Calculated properties

We ran PBEsol on HSE06 geometries on Nb on Si's site in diamond cubic Si [Fd-3m] (charge 0, spin 1/2, about D2d symmetry, nucleus: Si with 4 Si at 2.35 to 2.36 Å, 3.84 Å from the atom with the most spin, mean of 4 alike) and found that its net spin within the atom's Voronoi cell is 0.000 electrons.